Calculated properties

MgZn3Se4 (P-43m), substitutional Re impurity at the Zn site, ordered alloy | HSE (remark: spin-orbit coupling matters here, and is left out; less sure for a partly filled d or f shell; the host's gap may be too narrow) | (2+/+) thermodynamic transition level above the valence band edge 0.72 eV | (2+/+) thermodynamic transition level below the conduction band edge 1.92 eV | (+/0) thermodynamic transition level above the valence band edge 1.38 eV | (+/0) thermodynamic transition level below the conduction band edge 1.26 eV
rutile (titania), substitutional Mo impurity at the Ti site, N↑ − N↓ equivalent to 2 μB at q = 0 and 3 μB at q = -1, higher-lying local minimum at q = 0 | r²SCAN (remark: depends on the cell's size; this method missed its lab check) | (0/-) thermodynamic transition level above the valence band edge 2.01 eV | (0/-) thermodynamic transition level below the conduction band edge 0.20 eV
wurtzite AlN (P63mc), Mo on Al's site, net spin 3 μB at charge 0 and 4 μB at charge -1, in a metastable form at charge 0 | DD-r2SCAN | (0/-) thermodynamic transition level above the valence band edge 4.78 eV | (0/-) thermodynamic transition level below the conduction band edge 1.87 eV
4H-silicon carbide, substitutional Be impurity at the Si site adjacent to a substitutional Ti impurity at the Si site, on a hexagonal Si lattice site and a quasi-cubic Si lattice site, respectively, total spin moment 2 μB in the 0 charge state and 1 μB in the -1 charge state | DD-r2SCAN (remark: the spin is unsure) | (0/-) thermodynamic transition level above the valence band edge 0.55 eV | (0/-) thermodynamic transition level below the conduction band edge 2.95 eV
MgZn7Se8 (F-43m), interstitial Ag, ordered alloy | HSE06 + a hydrogenic model with r2SCAN's band mass (remark: a lower state may be missing; less sure for a partly filled d or f shell; the host's gap may be too narrow; this method missed its lab check) | (+/0) thermodynamic transition level above the valence band edge 2.47 eV | (+/0) thermodynamic transition level below the conduction band edge 0.02 eV
Ge4Se3S (P-1), substitutional Mo impurity at the Ge site, ordered alloy, host site 2i (neighbors: 1 × S, 2 × Se, ⟨d⟩ = 2.53 Å) | DD-RSH-CAM (remark: less sure for a partly filled d or f shell; a charge may not be stable) | (-/2-) thermodynamic transition level above the valence band edge 1.35 eV | (-/2-) thermodynamic transition level below the conduction band edge 0.07 eV
fluorite calcium fluoride, missing Ca atom adjacent to the F self-interstitial, ground-state configuration in each charge state | HSE (remark: not checked against measurements) | (-/2-) thermodynamic transition level above the valence band edge 2.64 eV | pressure coefficient of ε(-1/-2) − E_V 43 meV/GPa | ∂(E_CBM − ε(-1/-2))/∂P 33 meV/GPa
Ge (germanium), substitutional Ce | DD-RSH-CAM (remark: an unsure finite-size correction; spin-orbit coupling matters here, and is left out; less sure for a partly filled d or f shell; a charge may not be stable; not converged with the cell's size; this method missed its lab check) | (+/0) thermodynamic transition level above the valence band edge 0.02 eV | (+/0) thermodynamic transition level below the conduction band edge 0.69 eV | (0/-) thermodynamic transition level above the valence band edge 0.21 eV | (0/-) thermodynamic transition level below the conduction band edge 0.50 eV
HfZrO4 (HZO) (P-1), substitutional K impurity at the Hf site, ordered alloy | r2SCAN with HSE06 band edges (remark: a charge may not be stable; the host's gap may be too narrow; the carriers probably lie mostly on the host's atoms) | (+/-) thermodynamic transition level above the valence band edge 1.20 eV | (+/-) thermodynamic transition level below the conduction band edge 4.17 eV
extra Y atom in organosilicate glass (SiCOH) with one methyl group to each Si, ensemble mean over amorphous models, lowest-energy site in each | PBEsol on r2SCAN geometries (remark: not checked against measurements; the glass is a bond-switching model) | (2+/+) thermodynamic transition level above the valence band edge 0.76 eV | (+/0) thermodynamic transition level above the valence band edge 4.43 eV
β-gallium(III) oxide, substitutional Ca impurity at the Ga site adjacent to a substitutional Cl impurity at the O site, ground-state configuration in each charge state | DD-r2SCAN (remark: not checked against measurements) | (+/0) thermodynamic transition level above the valence band edge 1.25 eV | pressure coefficient of ε(+1/0) − E_V -10 meV/GPa | ∂(E_CBM − ε(+1/0))/∂P 54 meV/GPa
amorphous indium gallium zinc oxide (In:Ga:Zn = 2:1:2 in atomic ratio) with interstitial oxygen, site stable as a peroxide at charge 0, O coordinated by Ga (2.12 Å) and In (2.23 Å), its partner O by Ga (1.94 Å) and Zn (1.97 Å) | r²SCAN (remark: a learned potential made the glass; not checked against measurements, and a related check on crystals missed; one site in one model) | (0/2-) thermodynamic transition level above the valence band edge 0.43 eV
Si (silicon), substitutional Al adjacent to substitutional Te, spin state with total moment 0 μB for defect charge +1 and 1 μB for defect charge 0 | HSE (remark: depends on the cell's size) | (+/0) thermodynamic transition level above the valence band edge 1.07 eV | (+/0) thermodynamic transition level below the conduction band edge 0.07 eV
monoclinic hafnia (P21/c), substitutional W impurity at the Hf site adjacent to a missing O atom, on the 3-fold Hf-coordinated O site (mean O–Hf 2.08 Å), magnetic moment 2 μB in the +2 charge state and 1 μB in the +1 state, metastable configuration for charges +2 and +1 | HSE | (2+/+) thermodynamic transition level above the valence band edge 3.40 eV | (2+/+) thermodynamic transition level below the conduction band edge 2.32 eV
bixbyite dysprosia, interstitial Pd | DD-RSH-CAM (remark: a lower state may be missing; less sure for a partly filled d or f shell; the host's gap may be too wide; this method missed its lab check) | (+/0) thermodynamic transition level above the valence band edge 4.13 eV | (+/0) thermodynamic transition level below the conduction band edge 2.60 eV | (0/2-) thermodynamic transition level above the valence band edge 5.71 eV | (0/2-) thermodynamic transition level below the conduction band edge 1.01 eV
GaP (gallium(III) phosphide), substitutional Ti impurity at the Ga site, spin state with total moment 1 μB for defect charge 0 and 2 μB for defect charge -1 | DD-r2SCAN | (0/-) thermodynamic transition level above the valence band edge 1.52 eV | (0/-) thermodynamic transition level below the conduction band edge 0.83 eV [measured: GaP (F-43m): defect level below the conduction band 0.5 eV (for Ti, acceptor), defect level below the conduction band 0.5 eV (for Ti, acceptor, substitutional, DLTS and DLOS)]
monoclinic ZrO2 (P21/c), Sb on Zr's site, net spin 0 μB at charge +1 and 1 μB at charge 0 | DD-r2SCAN (remark: one charge is never the lowest (negative U)) | (+/0) thermodynamic transition level above the valence band edge 4.03 eV | (+/0) thermodynamic transition level below the conduction band edge 1.98 eV
Ta on Hf's site beside a vacancy of S in free-standing monolayer 1T-HfS2 | dielectric-dependent range-separated hybrid r2SCAN (remark: depends on the cell's size; such values missed their lab check) | (0/-) thermodynamic transition level above the valence band edge 2.90 eV | (0/-) thermodynamic transition level below the conduction band edge 0.16 eV | (0/-1) transition level referenced to vacuum -4.60 eV | (-/2-) thermodynamic transition level above the valence band edge 3.19 eV | (-/2-) thermodynamic transition level below the conduction band edge -0.14 eV | (-1/-2) transition level referenced to vacuum -4.30 eV
substitutional Si on the W site next to Se vacancy in freestanding 2H-WSe2 monolayer | rev-vdW-DF2 (remark: such values missed their lab check) | (+/0) thermodynamic transition level above the valence band edge 0.00 eV | (+/0) thermodynamic transition level below the conduction band edge 1.60 eV | (+1/0) transition level referenced to vacuum -5.31 eV | (0/-) thermodynamic transition level above the valence band edge 1.00 eV | (0/-) thermodynamic transition level below the conduction band edge 0.60 eV | (0/-1) transition level referenced to vacuum -4.31 eV
α-Si3N4 (P31c), C on Si's site, on the 6c site with 4 N neighbours at a mean 1.74 Å | HSE (remark: the host's gap may be too narrow) | (+/0) thermodynamic transition level above the valence band edge 0.30 eV | (+/0) thermodynamic transition level below the conduction band edge 5.83 eV | (0/-) thermodynamic transition level above the valence band edge 4.44 eV | (0/-) thermodynamic transition level below the conduction band edge 1.69 eV | (-/2-) thermodynamic transition level above the valence band edge 4.75 eV | (-/2-) thermodynamic transition level below the conduction band edge 1.38 eV
Al2SbAs (P-4m2), interstitial Pd, ordered alloy | HSE (remark: a lower state may be missing; spin-orbit coupling matters here, and is left out; less sure for a partly filled d or f shell; this method missed its lab check) | (+/0) thermodynamic transition level above the valence band edge 0.24 eV | (+/0) thermodynamic transition level below the conduction band edge 1.10 eV
bixbyite indium(III) oxide, substitutional Ti impurity at the In site adjacent to a missing In atom, 6-fold O-coordinated In site (mean distance 2.18 Å) and 6-fold O-coordinated In site (mean distance 2.19 Å), total magnetic moment 2 μB for q = +2 and 1 μB for q = +1 | DD-r2SCAN (remark: the same atoms are lower as another defect) | (2+/+) thermodynamic transition level above the valence band edge 1.11 eV | (2+/+) thermodynamic transition level below the conduction band edge 2.41 eV
GaN (gallium(III) nitride), substitutional O impurity at the N site adjacent to a substitutional S impurity at the N site, spin state with total moment 1 μB for defect charge +1 and 0 μB for defect charge 0 | HISS (remark: one charge is never the lowest (negative U); the pair isn't bound at some charges; this method missed its lab check) | (+/0) thermodynamic transition level above the valence band edge 3.31 eV | (+/0) thermodynamic transition level below the conduction band edge 0.75 eV
galena (lead(II) sulfide), substitutional Y impurity at the Pb site | HSE06 + a hydrogenic model with r2SCAN's band mass (remark: spin-orbit coupling matters here, and is left out; this method missed its lab check) | (+/0) thermodynamic transition level above the valence band edge 0.80 eV | (+/0) thermodynamic transition level below the conduction band edge 0.00 eV
antimonselite (antimony triselenide), substitutional F impurity at the Se site, Wyckoff 4c, CN = 3 (Sb), d_avg = 2.87 Å | HSE (remark: this method missed its lab check) | (+/-) thermodynamic transition level above the valence band edge 1.19 eV | (+/-) thermodynamic transition level below the conduction band edge 0.25 eV
HfSiO4 (I41/amd), La on Hf's site next to Y on Hf's site, in its lowest form at each charge | DD-r2SCAN (remark: not checked against measurements) | (0/-) thermodynamic transition level above the valence band edge 1.19 eV | pressure coefficient of ε(0/-1) − E_V -8 meV/GPa | ∂(E_CBM − ε(0/-1))/∂P 32 meV/GPa
alpha-Al2O3 (R-3c), Hf on Al's site next to interstitial H, net spin 0 μB at charge +2 and 1 μB at charge +1, in a metastable form at charge +1 | DD-r2SCAN (remark: one charge is never the lowest (negative U); the pair isn't bound at some charges) | (2+/+) thermodynamic transition level above the valence band edge 7.67 eV | (2+/+) thermodynamic transition level below the conduction band edge 2.47 eV
As2Se3 (arsenic selenide) (C2/m), substitutional Li impurity at the As site, 4i Wyckoff site, 6 Se neighbours, mean distance 2.68 Å | r2SCAN+rVV10 with HSE06 band edges (remark: this method missed its lab check) | (0/2-) thermodynamic transition level above the valence band edge 0.02 eV | (0/2-) thermodynamic transition level below the conduction band edge 1.04 eV
Ni interstitial in a-AlN, ensemble mean over amorphous models, lowest-energy site in each | HSE06 on r2SCAN geometries (remark: not checked against measurements; a learned potential made the glass; charge or spin leaves the guest in some cells; inside a band) | (3+/2+) thermodynamic transition level above the valence band edge -0.09 eV
Ti interstitial in a-Si2N2O, ensemble mean over amorphous models, lowest-energy site in each | r²SCAN (remark: not checked against measurements; a learned potential made the glass; the guest binds to a flaw of the glass in some cells; inside a band) | (3+/2+) thermodynamic transition level above the valence band edge -0.58 eV
single-atom Ni adsorbate on free-standing monolayer 2H-MoS2 at −2% biaxial strain | r2SCAN+rVV10 (remark: such values missed their lab check) | (+/0) thermodynamic transition level above the valence band edge 0.02 eV | (+/0) thermodynamic transition level below the conduction band edge 2.01 eV | (+1/0) transition level referenced to vacuum -6.08 eV | (0/-) thermodynamic transition level above the valence band edge 2.30 eV | (0/-) thermodynamic transition level below the conduction band edge -0.27 eV | (0/-1) transition level referenced to vacuum -3.80 eV
Rh interstitial in a-GeSe, ensemble mean over amorphous models, lowest-energy site in each | HSE06 on r2SCAN geometries (remark: not checked against measurements; a learned potential made the glass; charge or spin leaves the guest in some cells) | (0/-) thermodynamic transition level above the valence band edge 0.75 eV